Relaxed structures from a DFT study of Fe on Ga's site next to Zr on Ga's site in Ga2O3 (C2/m)

They can include metastable forms and reference structures, such as a clean host or a free molecule. Learned potentials proposed many of the starting structures, and made any amorphous part.

A periodic cell (FeGa66O102Zr, charge +1, net moment 5 μB), relaxed in HSE06:
170
Lattice="-3.3664 -4.563 -11.2802 -1.3865 -12.168 5.6401 -10.8923 6.084 -5.6401" pbc="T T T"
Ga -13.564 -1.518 -15.257
Ga -13.555 1.522 -15.26
O -13.101 -4.564 -13.486
O -13.091 -1.526 -13.487
O -13.104 1.526 -13.484
Ga -10.206 -3.047 -12.947
Ga -10.201 -0.01 -12.941
O -9.212 -1.531 -12.652
O -9.213 -4.563 -12.63
Ga -13.445 -6.079 -12.323
Ga -13.441 -3.043 -12.33
Ga -13.422 -0.003 -12.332
O -11.543 -6.08 -11.644
O -5.408 -4.563 -11.636
O -11.543 -3.05 -11.644
O -11.548 0.001 -11.647
O -13.608 -7.609 -10.921
O -7.455 -6.085 -10.944
O -13.607 -4.566 -10.921
O -7.455 -3.045 -10.938
O -13.6 -1.524 -10.923
Ga -11.726 -7.621 -10.251
Ga -11.722 -4.56 -10.251
Ga -11.718 -10.656 -10.234
Ga -5.567 -6.085 -10.232
Ga -5.565 -3.044 -10.234
Ga -11.724 -1.507 -10.247
Ga -11.717 1.527 -10.23
O -9.812 -7.634 -9.927
O -3.658 -6.079 -9.903
O -9.796 -4.56 -9.86
O -9.813 -1.494 -9.928
O -9.805 1.53 -9.912
Ga -8.829 -6.116 -9.723
Ga -8.826 -3.005 -9.706
Ga -8.813 -9.152 -9.646
Ga -8.812 0.018 -9.626
O -12.057 -12.172 -9.071
O -12.058 -9.135 -9.081
O -5.912 -7.601 -9.071
O -12.068 -6.091 -9.107
O -5.92 -4.562 -9.061
O -12.066 -3.033 -9.099
O -5.913 -1.528 -9.076
O -12.057 0.006 -9.075
O -12.053 3.047 -9.072
O -8.354 -9.183 -7.866
O -8.344 -6.158 -7.932
O -8.358 -2.945 -7.911
O -8.347 -12.188 -7.85
O -8.358 0.036 -7.849
Ga -5.451 -13.687 -7.295
Ga -5.453 -10.648 -7.299
Ga -11.606 -9.145 -7.307
Ga -5.442 -7.608 -7.297
Ga -11.702 -6.12 -7.328
Ga -5.365 -4.56 -7.311
Ga -11.682 -3.002 -7.321
Ga -5.458 -1.517 -7.303
Ga -11.598 0.012 -7.301
Ga -11.593 3.049 -7.297
O -4.463 -12.167 -7.012
O -10.602 -10.654 -7.012
O -4.462 -9.13 -7.011
O -10.639 -7.597 -7.034
O -4.438 -6.098 -7.01
O -10.722 -4.567 -7.049
O -4.441 -3.018 -7.01
O -10.616 -1.526 -7.021
O -10.606 1.528 -7.01
O -10.602 4.567 -7.01
Zr -8.706 -4.566 -6.755
Ga -8.68 -13.703 -6.7
Ga -8.689 -10.693 -6.678
Fe -8.707 -7.698 -6.695
Ga -2.531 -3.033 -6.686
Ga -8.706 -1.435 -6.673
Ga -8.695 1.553 -6.684
O -6.796 -13.693 -6.002
O -6.798 -10.652 -6.003
O -12.935 -9.126 -6.001
O -6.783 -7.597 -5.992
O -12.963 -6.085 -5.986
O -6.725 -4.56 -6.009
O -6.812 -1.527 -6.011
O -6.804 1.521 -6.002
O -8.851 -12.179 -5.276
O -8.849 -9.16 -5.263
O -2.707 -4.561 -5.28
O -8.855 -3.005 -5.25
O -2.71 -1.518 -5.276
O -8.859 0.01 -5.275
O -8.854 3.046 -5.276
O -8.848 -6.088 -5.237
Ga -6.955 -12.177 -4.592
Ga -6.948 -9.144 -4.584
Ga -13.105 -7.603 -4.583
Ga -6.923 -6.115 -4.557
Ga -6.93 -3.018 -4.565
Ga -6.959 0.013 -4.594
Ga -6.965 3.044 -4.59
O -5.043 -15.212 -4.263
O -5.043 -12.173 -4.265
O -5.038 -9.133 -4.264
O -11.184 -7.603 -4.281
O -5.025 -6.093 -4.262
O -11.174 -4.555 -4.295
O -5.032 -3.041 -4.269
O -11.193 -1.51 -4.274
O -5.05 -0.004 -4.27
O -11.188 1.528 -4.269
Ga -4.053 -13.691 -3.974
Ga -4.052 -10.655 -3.974
Ga -10.202 -9.123 -3.973
Ga -4.041 -7.618 -3.977
Ga -10.217 -6.085 -3.952
Ga -4.043 -4.566 -3.983
Ga -10.217 -3.023 -3.955
Ga -4.05 -1.518 -3.985
Ga -10.206 0.009 -3.974
O -7.296 -10.658 -3.433
O -7.292 -7.621 -3.425
O -7.278 -4.562 -3.449
O -7.29 -1.508 -3.434
O -7.302 1.52 -3.437
O -3.577 -13.677 -2.203
O -3.589 -10.649 -2.198
O -9.736 -9.109 -2.204
O -3.588 -7.615 -2.2
O -9.735 -6.078 -2.195
O -3.591 -4.568 -2.209
O -9.732 -3.037 -2.198
O -3.586 -1.523 -2.215
O -3.589 1.512 -2.216
Ga -6.848 -10.647 -1.658
Ga -6.837 -4.561 -1.662
Ga -6.836 -1.517 -1.661
Ga -6.84 -7.607 -1.647
O -5.859 -12.167 -1.367
O -5.856 -9.13 -1.367
O -5.85 -6.083 -1.379
O -11.987 -4.56 -1.374
O -5.846 -3.038 -1.378
Ga -3.934 -6.088 -1.05
Ga -3.924 -3.048 -1.065
Ga -3.921 -0.005 -1.068
Ga -3.955 -12.166 -1.036
Ga -3.953 -9.128 -1.037
Ga -10.078 -7.597 -1.038
Ga -10.078 -4.559 -1.039
O -8.188 -7.606 -0.359
O -2.047 -6.082 -0.363
O -8.185 -4.564 -0.371
O -2.044 -3.039 -0.362
O -2.068 -9.117 -0.35
O -4.105 -10.645 0.367
O -4.107 -7.601 0.365
O -10.237 -6.084 0.363
O -4.097 -4.561 0.355
Ga -2.209 -4.559 1.047
Ga -2.216 -10.642 1.058
Ga -2.22 -7.596 1.054
O -6.44 -9.131 1.371
O -6.441 -6.1 1.362
Ga -5.452 -10.649 1.655
Ga -5.449 -7.615 1.659
O -2.534 -12.163 2.212
O -2.539 -9.123 2.209
O -2.55 -6.077 2.207
Ga -2.083 -12.164 3.989

A periodic cell (FeGa66O102Zr, net moment 4 μB), relaxed in HSE06:
170
Lattice="-3.3664 -4.563 -11.2802 -1.3865 -12.168 5.6401 -10.8923 6.084 -5.6401" pbc="T T T"
Ga -13.552 1.521 -15.257
O -13.105 -4.564 -13.493
O -13.097 -1.527 -13.488
O -13.104 1.522 -13.482
Ga -10.21 -3.047 -12.947
Ga -10.204 -0.007 -12.938
O -9.22 -1.532 -12.65
O -9.211 -4.562 -12.647
Ga -13.444 -6.082 -12.332
Ga -13.454 -3.043 -12.335
Ga -13.432 -0.005 -12.33
O -11.547 -6.082 -11.66
O -11.556 -3.047 -11.654
O -5.402 -4.559 -11.641
O -11.555 -0.004 -11.647
O -7.446 -6.08 -10.966
O -13.604 -7.612 -10.928
O -13.615 -4.562 -10.93
O -7.457 -3.05 -10.929
O -13.608 -1.524 -10.924
Ga -11.73 -4.557 -10.263
Ga -11.716 -10.658 -10.23
Ga -11.718 -7.623 -10.25
Ga -5.565 -6.082 -10.228
Ga -5.556 -3.039 -10.24
Ga -11.727 -1.509 -10.25
Ga -11.717 1.524 -10.232
O -9.808 -7.635 -9.932
O -3.652 -6.079 -9.91
O -9.814 -4.554 -9.911
O -9.818 -1.503 -9.927
O -9.814 1.518 -9.9
Ga -8.833 -6.106 -9.753
Ga -8.827 -3.016 -9.687
Ga -8.8 -9.154 -9.614
Ga -8.81 0.008 -9.629
O -12.063 -12.176 -9.069
O -12.07 -9.139 -9.087
O -5.894 -7.598 -9.072
O -12.092 -6.084 -9.127
O -5.884 -4.552 -9.072
O -12.076 -3.032 -9.102
O -5.901 -1.527 -9.077
O -12.067 0.002 -9.077
O -12.054 3.046 -9.072
O -8.256 -6.049 -8.028
O -8.291 -9.249 -7.889
O -8.371 -2.96 -7.898
O -8.353 -12.197 -7.84
O -8.362 0.023 -7.849
Ga -5.45 -13.689 -7.296
Ga -5.459 -10.649 -7.3
Ga -11.601 -9.134 -7.31
Ga -5.469 -7.606 -7.283
Ga -11.721 -6.119 -7.345
Ga -5.371 -4.557 -7.311
Ga -11.676 -3.008 -7.326
Ga -5.451 -1.517 -7.305
Ga -11.602 0.008 -7.305
Ga -11.591 3.045 -7.3
O -10.681 -7.582 -7.056
O -10.729 -4.574 -7.062
O -4.46 -12.17 -7.019
O -10.614 -10.654 -7.012
O -4.47 -9.127 -7.017
O -4.443 -6.097 -7.015
O -4.434 -3.018 -7.013
O -10.623 -1.527 -7.024
O -10.609 1.522 -7.011
O -10.602 4.563 -7.009
Ga -8.686 -13.696 -6.685
Ga -8.683 -10.657 -6.685
Fe -8.714 -7.644 -6.682
Zr -8.704 -4.635 -6.746
Ga -2.528 -3.035 -6.683
Ga -8.706 -1.462 -6.675
Ga -8.695 1.54 -6.688
O -6.789 -13.703 -6
O -6.775 -10.679 -5.988
O -12.938 -9.132 -5.997
O -12.97 -6.077 -5.983
O -6.714 -4.538 -6.003
O -6.8 -1.517 -6.014
O -6.801 1.52 -6.002
O -6.752 -7.581 -5.943
O -8.849 -12.201 -5.273
O -2.71 -4.562 -5.279
O -8.847 -2.98 -5.257
O -2.705 -1.517 -5.276
O -8.858 0.01 -5.28
O -8.855 3.04 -5.273
O -8.834 -9.25 -5.228
O -8.834 -6.001 -5.157
Ga -6.95 -12.171 -4.595
Ga -6.968 -9.139 -4.591
Ga -13.093 -7.608 -4.588
Ga -6.929 -3.023 -4.577
Ga -6.956 0.01 -4.602
Ga -6.966 3.043 -4.588
Ga -6.925 -6.121 -4.536
O -5.029 -15.208 -4.266
O -5.032 -12.179 -4.261
O -5.042 -9.134 -4.252
O -11.174 -7.614 -4.277
O -11.182 -4.554 -4.289
O -5.026 -3.033 -4.27
O -11.189 -1.516 -4.28
O -5.045 0.003 -4.269
O -11.187 1.525 -4.276
O -5.021 -6.087 -4.246
Ga -4.039 -13.691 -3.973
Ga -4.056 -10.653 -3.974
Ga -10.185 -9.141 -3.981
Ga -4.048 -7.618 -3.974
Ga -4.045 -4.56 -3.98
Ga -10.205 -3.028 -3.969
Ga -4.045 -1.511 -3.988
Ga -10.207 0.005 -3.983
Ga -10.201 3.043 -3.977
Ga -10.224 -6.086 -3.936
O -7.273 -10.667 -3.421
O -7.301 -7.626 -3.403
O -7.251 -4.551 -3.435
O -7.285 -1.508 -3.441
O -7.302 1.517 -3.439
O -3.567 -13.678 -2.2
O -3.589 -10.648 -2.196
O -9.746 -9.118 -2.198
O -3.59 -7.612 -2.196
O -9.743 -6.083 -2.18
O -3.587 -4.563 -2.207
O -9.732 -3.042 -2.206
O -3.576 -1.518 -2.222
O -3.59 1.518 -2.21
Ga -6.838 -10.649 -1.652
Ga -6.824 -4.555 -1.65
Ga -6.835 -1.515 -1.67
Ga -6.836 -7.608 -1.634
O -5.85 -12.169 -1.358
O -5.852 -9.13 -1.35
O -5.845 -6.084 -1.374
O -11.984 -4.562 -1.376
O -5.838 -3.029 -1.374
Ga -3.916 -3.042 -1.063
Ga -3.918 -0.002 -1.068
Ga -3.952 -12.165 -1.032
Ga -3.95 -9.125 -1.033
Ga -10.078 -7.606 -1.034
Ga -3.933 -6.082 -1.043
Ga -10.075 -4.56 -1.037
O -2.066 -9.116 -0.352
O -8.189 -7.612 -0.354
O -2.047 -6.084 -0.366
O -8.183 -4.563 -0.373
O -2.038 -3.038 -0.362
O -4.106 -10.641 0.374
O -4.106 -7.6 0.373
O -10.235 -6.088 0.367
O -4.095 -4.558 0.354
Ga -2.215 -10.643 1.057
Ga -2.215 -7.6 1.051
Ga -2.213 -4.559 1.053
O -6.445 -6.099 1.347
O -6.442 -9.126 1.377
Ga -5.452 -10.64 1.662
Ga -5.45 -7.605 1.672
O -2.527 -12.168 2.21
O -2.541 -9.125 2.209
O -2.526 -6.086 2.201
Ga -2.079 -12.167 3.987

A periodic cell (FeGa66O102Zr, charge +1, net moment 5 μB), relaxed in DD-r2SCAN (26.5% exact exchange):
170
Lattice="-3.3153 -4.5262 -11.2031 -1.3831 -12.0698 5.6015 -10.7797 6.0349 -5.6015" pbc="T T T"
Ga -13.395 1.509 -15.155
O -12.944 -4.529 -13.393
O -12.936 -1.515 -13.395
O -12.95 1.513 -13.392
Ga -10.093 -3.023 -12.86
Ga -10.087 -0.013 -12.852
O -9.1 -1.521 -12.568
O -9.102 -4.527 -12.545
Ga -13.294 -6.031 -12.237
Ga -13.29 -3.02 -12.245
Ga -13.271 -0.004 -12.247
O -11.41 -6.032 -11.56
O -5.334 -4.527 -11.551
O -11.41 -3.027 -11.561
O -11.416 0 -11.564
O -13.464 -7.549 -10.85
O -7.367 -6.037 -10.872
O -13.462 -4.529 -10.85
O -7.367 -3.022 -10.867
O -13.455 -1.513 -10.853
Ga -11.591 -10.572 -10.165
Ga -11.599 -7.562 -10.181
Ga -5.5 -6.037 -10.161
Ga -11.595 -4.524 -10.18
Ga -5.496 -3.021 -10.163
Ga -11.597 -1.494 -10.178
Ga -11.59 1.514 -10.161
O -9.706 -7.576 -9.857
O -9.707 -1.48 -9.86
O -3.609 -6.031 -9.831
O -9.687 -4.524 -9.785
O -9.698 1.517 -9.841
Ga -8.727 -6.07 -9.658
Ga -8.708 -9.081 -9.577
Ga -8.722 -2.978 -9.643
Ga -8.706 0.018 -9.56
O -11.936 -12.075 -9.009
O -11.939 -9.064 -9.019
O -5.847 -7.541 -9.008
O -11.949 -6.044 -9.047
O -5.857 -4.526 -8.996
O -11.946 -3.008 -9.038
O -5.848 -1.516 -9.014
O -11.937 0.005 -9.013
O -11.932 3.021 -9.009
O -8.239 -6.119 -7.884
O -8.253 -2.908 -7.863
O -8.246 -12.093 -7.796
O -8.251 -9.116 -7.813
O -8.258 0.038 -7.796
Ga -11.49 -9.074 -7.258
Ga -11.591 -6.074 -7.281
Ga -5.302 -4.525 -7.259
Ga -11.571 -2.975 -7.273
Ga -5.399 -1.505 -7.253
Ga -11.482 0.012 -7.251
Ga -5.391 -13.578 -7.245
Ga -5.393 -10.564 -7.249
Ga -5.381 -7.55 -7.248
Ga -11.477 3.023 -7.247
O -4.406 -12.07 -6.967
O -10.487 -10.57 -6.966
O -4.404 -9.059 -6.965
O -10.531 -7.537 -6.99
O -4.38 -6.052 -6.965
O -10.621 -4.531 -7.005
O -4.384 -2.994 -6.964
O -10.503 -1.515 -6.976
O -10.492 1.515 -6.965
O -10.487 4.529 -6.964
Ga -8.583 -13.594 -6.653
Zr -8.614 -4.526 -6.719
Ga -8.593 -10.609 -6.633
Fe -8.612 -7.637 -6.643
Ga -2.494 -3.009 -6.638
Ga -8.611 -1.42 -6.628
Ga -8.6 1.541 -6.637
O -6.717 -13.585 -5.956
O -6.72 -10.569 -5.957
O -12.801 -9.054 -5.955
O -6.644 -4.525 -5.961
O -6.734 -1.514 -5.966
O -6.727 1.508 -5.957
O -6.702 -7.54 -5.946
O -12.829 -6.037 -5.938
O -8.76 -12.083 -5.244
O -8.759 -9.091 -5.228
O -8.757 -6.049 -5.206
O -2.675 -4.525 -5.248
O -8.763 -2.975 -5.218
O -2.678 -1.507 -5.243
O -8.769 0.011 -5.242
O -8.764 3.021 -5.243
Ga -6.881 -12.08 -4.561
Ga -6.874 -9.072 -4.551
Ga -12.975 -7.543 -4.552
Ga -6.886 0.012 -4.564
Ga -6.893 3.019 -4.559
Ga -6.85 -6.066 -4.525
Ga -6.858 -2.994 -4.533
O -11.062 -4.519 -4.263
O -4.989 -15.09 -4.23
O -4.988 -12.075 -4.232
O -4.983 -9.061 -4.231
O -11.073 -7.544 -4.248
O -4.971 -6.046 -4.228
O -4.978 -3.018 -4.235
O -11.082 -1.498 -4.242
O -4.996 -0.005 -4.237
O -11.077 1.515 -4.237
Ga -3.992 -4.53 -3.954
Ga -4 -1.507 -3.956
Ga -4.002 -13.581 -3.946
Ga -4 -10.57 -3.946
Ga -10.094 -9.052 -3.944
Ga -3.989 -7.558 -3.948
Ga -10.108 -6.038 -3.925
Ga -10.109 -2.999 -3.927
Ga -10.098 0.009 -3.946
Ga -10.09 3.02 -3.949
O -7.228 -10.574 -3.409
O -7.224 -7.561 -3.401
O -7.213 -4.527 -3.425
O -7.223 -1.496 -3.41
O -7.235 1.507 -3.413
O -3.529 -13.567 -2.187
O -3.54 -10.564 -2.182
O -9.631 -9.036 -2.188
O -3.54 -7.555 -2.184
O -9.629 -6.03 -2.181
O -3.545 -4.532 -2.193
O -9.626 -3.014 -2.183
O -3.539 -1.512 -2.199
O -3.542 1.498 -2.201
Ga -6.774 -4.525 -1.651
Ga -6.774 -1.506 -1.65
Ga -6.786 -10.562 -1.646
Ga -6.778 -7.546 -1.636
O -5.799 -12.069 -1.359
O -5.797 -9.057 -1.359
O -5.79 -6.035 -1.373
O -11.868 -4.525 -1.367
O -5.786 -3.015 -1.372
Ga -3.883 -3.025 -1.056
Ga -3.88 -0.006 -1.06
Ga -3.916 -12.068 -1.026
Ga -3.913 -9.056 -1.027
Ga -9.979 -7.536 -1.03
Ga -3.893 -6.04 -1.042
Ga -9.978 -4.524 -1.032
O -8.107 -7.546 -0.353
O -2.025 -6.034 -0.356
O -8.104 -4.529 -0.365
O -2.022 -3.016 -0.355
O -2.047 -9.043 -0.341
O -4.07 -10.56 0.362
O -4.072 -7.54 0.36
O -10.144 -6.036 0.357
O -4.062 -4.525 0.35
Ga -2.202 -7.536 1.047
Ga -2.191 -4.524 1.04
Ga -2.197 -10.557 1.051
O -6.384 -9.059 1.365
O -6.385 -6.053 1.355
Ga -5.399 -10.565 1.646
Ga -5.396 -7.555 1.648
O -2.521 -12.066 2.198
O -2.526 -9.051 2.195
O -2.536 -6.03 2.193
Ga -2.075 -12.068 3.962

A periodic cell (FeGa66O102Zr, net moment 4 μB), relaxed in DD-r2SCAN (26.5% exact exchange):
170
Lattice="-3.3153 -4.5262 -11.2031 -1.3831 -12.0698 5.6015 -10.7797 6.0349 -5.6015" pbc="T T T"
Ga -13.393 1.508 -15.153
O -12.95 -4.528 -13.401
O -12.942 -1.515 -13.397
O -12.951 1.51 -13.39
Ga -10.097 -3.023 -12.859
Ga -10.09 -0.009 -12.85
O -9.101 -4.525 -12.56
O -9.109 -1.521 -12.566
Ga -13.306 -3.019 -12.251
Ga -13.295 -6.034 -12.247
Ga -13.284 -0.007 -12.246
O -11.415 -6.033 -11.575
O -5.329 -4.523 -11.557
O -11.424 -3.023 -11.571
O -11.424 -0.004 -11.564
O -13.46 -7.551 -10.858
O -7.359 -6.031 -10.893
O -13.471 -4.526 -10.859
O -7.37 -3.027 -10.858
O -13.465 -1.512 -10.854
Ga -11.591 -10.572 -10.161
Ga -11.593 -7.563 -10.18
Ga -5.498 -6.034 -10.157
Ga -11.604 -4.52 -10.193
Ga -5.487 -3.015 -10.169
Ga -11.602 -1.496 -10.181
Ga -11.592 1.511 -10.163
O -9.702 -7.576 -9.86
O -9.712 -1.489 -9.858
O -3.603 -6.03 -9.84
O -9.707 -4.518 -9.833
O -9.709 1.505 -9.83
Ga -8.73 -6.059 -9.685
Ga -8.724 -2.989 -9.624
Ga -8.706 0.009 -9.563
Ga -8.695 -9.082 -9.548
O -11.974 -6.036 -9.067
O -11.942 -12.078 -9.006
O -11.951 -9.066 -9.024
O -5.83 -7.538 -9.011
O -5.821 -4.515 -9.008
O -11.958 -3.007 -9.042
O -5.837 -1.515 -9.014
O -11.948 0.002 -9.015
O -11.935 3.02 -9.01
O -8.148 -6.009 -7.975
O -8.251 -12.101 -7.786
O -8.183 -9.185 -7.838
O -8.266 -2.924 -7.85
O -8.262 0.025 -7.796
Ga -5.401 -10.564 -7.251
Ga -11.486 -9.064 -7.261
Ga -11.613 -6.071 -7.297
Ga -5.31 -4.521 -7.26
Ga -11.566 -2.98 -7.278
Ga -5.394 -1.505 -7.255
Ga -11.486 0.009 -7.256
Ga -11.475 3.02 -7.25
Ga -5.391 -13.579 -7.246
Ga -5.411 -7.547 -7.235
O -4.404 -12.072 -6.974
O -10.499 -10.569 -6.967
O -4.415 -9.055 -6.973
O -10.575 -7.52 -7.013
O -4.388 -6.05 -6.97
O -10.628 -4.536 -7.019
O -4.378 -2.993 -6.967
O -10.51 -1.515 -6.98
O -10.495 1.51 -6.966
O -10.488 4.526 -6.965
Zr -8.613 -4.593 -6.707
Ga -8.59 -13.587 -6.639
Ga -8.587 -10.575 -6.637
Fe -8.62 -7.589 -6.636
Ga -2.492 -3.011 -6.637
Ga -8.611 -1.446 -6.629
Ga -8.6 1.529 -6.64
O -6.712 -13.593 -5.954
O -12.804 -9.06 -5.952
O -6.633 -4.502 -5.953
O -6.724 -1.503 -5.968
O -6.725 1.508 -5.956
O -6.697 -10.596 -5.942
O -6.672 -7.524 -5.896
O -12.837 -6.029 -5.935
O -8.759 -12.105 -5.24
O -8.745 -9.182 -5.194
O -2.679 -4.526 -5.247
O -8.757 -2.952 -5.223
O -2.674 -1.506 -5.243
O -8.769 0.011 -5.247
O -8.766 3.016 -5.24
O -8.743 -5.958 -5.125
Ga -6.877 -12.074 -4.563
Ga -6.894 -9.067 -4.559
Ga -12.965 -7.547 -4.557
Ga -6.885 0.01 -4.57
Ga -6.895 3.018 -4.557
Ga -6.855 -6.072 -4.506
Ga -6.858 -2.999 -4.545
O -11.071 -4.518 -4.257
O -4.976 -15.086 -4.233
O -4.978 -12.082 -4.227
O -4.989 -9.061 -4.218
O -11.066 -7.553 -4.245
O -4.969 -6.039 -4.212
O -4.973 -3.008 -4.236
O -11.078 -1.505 -4.248
O -4.993 0.003 -4.236
O -11.076 1.512 -4.245
Ga -10.08 -9.068 -3.952
Ga -3.996 -4.524 -3.951
Ga -3.996 -1.499 -3.958
Ga -10.1 0.004 -3.954
Ga -3.988 -13.581 -3.945
Ga -4.005 -10.568 -3.946
Ga -3.999 -7.557 -3.946
Ga -10.117 -6.039 -3.909
Ga -10.098 -3.004 -3.94
Ga -10.094 3.018 -3.95
O -7.206 -10.582 -3.396
O -7.234 -7.566 -3.378
O -7.185 -4.514 -3.409
O -7.219 -1.495 -3.416
O -7.236 1.504 -3.415
O -3.52 -13.567 -2.184
O -3.542 -10.563 -2.18
O -9.642 -9.044 -2.184
O -3.544 -7.552 -2.181
O -9.639 -6.034 -2.166
O -3.542 -4.527 -2.192
O -9.628 -3.018 -2.19
O -3.531 -1.506 -2.205
O -3.544 1.504 -2.195
Ga -6.773 -1.504 -1.658
Ga -6.777 -10.563 -1.64
Ga -6.775 -7.547 -1.623
Ga -6.762 -4.519 -1.638
O -5.792 -12.071 -1.35
O -5.786 -6.035 -1.366
O -11.867 -4.526 -1.369
O -5.779 -3.005 -1.366
O -5.793 -9.057 -1.343
Ga -3.876 -3.019 -1.055
Ga -3.878 -0.003 -1.059
Ga -3.914 -12.067 -1.022
Ga -3.911 -9.052 -1.024
Ga -9.98 -7.544 -1.027
Ga -3.893 -6.034 -1.035
Ga -9.977 -4.524 -1.03
O -2.025 -6.035 -0.36
O -8.103 -4.527 -0.366
O -2.016 -3.014 -0.356
O -2.046 -9.042 -0.344
O -8.11 -7.551 -0.348
O -4.06 -4.521 0.348
O -4.072 -10.555 0.368
O -4.072 -7.538 0.367
O -10.143 -6.04 0.36
Ga -2.198 -7.54 1.044
Ga -2.195 -4.523 1.045
Ga -2.198 -10.558 1.05
O -6.39 -6.05 1.341
O -6.386 -9.052 1.371
Ga -5.4 -10.554 1.653
Ga -5.397 -7.544 1.661
O -2.516 -12.071 2.197
O -2.529 -9.053 2.195
O -2.512 -6.039 2.185
Ga -2.072 -12.069 3.961

A periodic cell (FeGa66O102Zr, charge +1, net moment 5 μB), relaxed in r2SCAN:
170
Lattice="-3.3555 -4.5596 -11.2827 -1.3864 -12.1589 5.6413 -10.8701 6.0794 -5.6413" pbc="T T T"
Ga -13.527 -1.518 -15.257
Ga -13.518 1.52 -15.26
O -13.053 -4.562 -13.488
O -13.043 -1.526 -13.489
O -13.057 1.524 -13.487
Ga -10.187 -3.045 -12.953
Ga -10.181 -0.012 -12.946
O -9.187 -1.531 -12.658
O -9.189 -4.561 -12.633
Ga -13.413 -6.076 -12.326
Ga -13.409 -3.042 -12.333
Ga -13.39 -0.004 -12.335
O -11.513 -6.077 -11.64
O -5.389 -4.56 -11.631
O -11.513 -3.049 -11.64
O -11.518 0.001 -11.643
O -7.437 -6.082 -10.954
O -13.582 -7.604 -10.93
O -13.58 -4.563 -10.929
O -7.438 -3.045 -10.945
O -13.574 -1.524 -10.931
Ga -11.702 -7.617 -10.254
Ga -11.697 -4.557 -10.252
Ga -11.694 -10.65 -10.236
Ga -5.554 -6.082 -10.231
Ga -5.551 -3.043 -10.234
Ga -11.7 -1.506 -10.248
Ga -11.692 1.524 -10.231
O -9.794 -7.632 -9.923
O -3.649 -6.076 -9.899
O -9.794 -1.492 -9.926
O -9.785 1.528 -9.909
O -9.775 -4.557 -9.847
Ga -8.806 -6.115 -9.73
Ga -8.801 -3 -9.708
Ga -8.787 -9.149 -9.649
Ga -8.786 0.018 -9.623
O -12.048 -12.164 -9.073
O -12.05 -9.13 -9.083
O -5.913 -7.597 -9.072
O -12.06 -6.088 -9.111
O -5.923 -4.56 -9.06
O -12.057 -3.032 -9.101
O -5.913 -1.527 -9.078
O -12.049 0.004 -9.077
O -12.044 3.043 -9.073
O -8.318 -9.183 -7.87
O -8.303 -6.168 -7.944
O -8.321 -2.933 -7.917
O -8.312 -12.18 -7.85
O -8.323 0.035 -7.849
Ga -5.442 -13.678 -7.298
Ga -5.444 -10.641 -7.303
Ga -11.588 -9.14 -7.311
Ga -5.434 -7.604 -7.3
Ga -11.692 -6.118 -7.333
Ga -5.355 -4.557 -7.312
Ga -11.668 -2.998 -7.325
Ga -5.45 -1.516 -7.307
Ga -11.579 0.011 -7.305
Ga -11.573 3.045 -7.301
O -10.709 -4.566 -7.053
O -4.449 -12.159 -7.018
O -10.577 -10.647 -7.019
O -4.448 -9.125 -7.017
O -10.617 -7.591 -7.042
O -4.424 -6.095 -7.016
O -4.427 -3.015 -7.016
O -10.593 -1.527 -7.027
O -10.581 1.525 -7.016
O -10.577 4.562 -7.016
Zr -8.689 -4.57 -6.775
Ga -8.659 -13.694 -6.701
Ga -8.67 -10.687 -6.676
Fe -8.69 -7.698 -6.706
Ga -2.522 -3.031 -6.686
Ga -8.687 -1.436 -6.673
Ga -8.674 1.551 -6.685
O -6.777 -13.684 -5.996
O -6.78 -10.646 -5.998
O -12.906 -9.12 -5.995
O -6.763 -7.595 -5.985
O -12.935 -6.082 -5.977
O -6.705 -4.558 -6.002
O -6.793 -1.525 -6.006
O -6.786 1.52 -5.997
O -8.835 -12.173 -5.281
O -8.833 -9.159 -5.269
O -2.703 -4.558 -5.288
O -8.839 -2.999 -5.26
O -2.706 -1.518 -5.282
O -8.843 0.012 -5.281
O -8.839 3.043 -5.282
O -8.831 -6.083 -5.241
Ga -6.94 -12.168 -4.591
Ga -6.935 -9.136 -4.585
Ga -13.08 -7.598 -4.581
Ga -6.914 -6.11 -4.559
Ga -6.919 -3.018 -4.567
Ga -6.945 0.011 -4.595
Ga -6.951 3.041 -4.59
O -5.032 -15.201 -4.258
O -5.032 -12.164 -4.26
O -5.028 -9.128 -4.259
O -11.164 -7.599 -4.279
O -5.017 -6.09 -4.257
O -11.155 -4.552 -4.289
O -5.023 -3.041 -4.264
O -11.172 -1.51 -4.27
O -5.041 -0.005 -4.264
O -11.167 1.526 -4.264
Ga -4.038 -13.681 -3.972
Ga -4.037 -10.647 -3.971
Ga -10.176 -9.117 -3.971
Ga -4.027 -7.613 -3.974
Ga -10.19 -6.081 -3.951
Ga -4.031 -4.564 -3.982
Ga -10.19 -3.022 -3.955
Ga -4.037 -1.519 -3.983
Ga -10.181 0.008 -3.971
O -7.297 -10.65 -3.434
O -7.295 -7.616 -3.426
O -7.281 -4.559 -3.449
O -7.292 -1.508 -3.435
O -7.303 1.518 -3.437
O -3.55 -13.667 -2.202
O -3.561 -10.642 -2.197
O -9.7 -9.104 -2.204
O -3.562 -7.611 -2.2
O -9.698 -6.075 -2.196
O -3.566 -4.566 -2.21
O -9.694 -3.036 -2.199
O -3.56 -1.523 -2.216
O -3.563 1.51 -2.216
Ga -6.84 -10.639 -1.661
Ga -6.831 -7.601 -1.65
Ga -6.828 -4.558 -1.665
Ga -6.827 -1.517 -1.665
O -5.846 -12.158 -1.371
O -5.843 -9.124 -1.371
O -5.836 -6.079 -1.383
O -11.961 -4.558 -1.379
O -5.832 -3.037 -1.381
Ga -3.924 -6.084 -1.051
Ga -3.913 -3.047 -1.067
Ga -3.911 -0.006 -1.07
Ga -3.948 -12.157 -1.034
Ga -3.945 -9.122 -1.036
Ga -10.057 -7.593 -1.039
Ga -10.057 -4.557 -1.042
O -8.169 -7.601 -0.353
O -2.04 -6.078 -0.356
O -8.166 -4.563 -0.365
O -2.036 -3.038 -0.355
O -2.062 -9.11 -0.34
O -4.092 -4.558 0.349
O -4.101 -10.638 0.363
O -4.103 -7.595 0.36
O -10.222 -6.08 0.357
Ga -2.205 -4.557 1.048
Ga -2.213 -10.635 1.062
Ga -2.217 -7.591 1.056
O -6.431 -9.125 1.378
O -6.433 -6.098 1.368
Ga -5.438 -10.642 1.659
Ga -5.435 -7.611 1.664
O -2.548 -12.155 2.214
O -2.554 -9.116 2.211
O -2.563 -6.073 2.208
Ga -2.085 -12.157 3.988
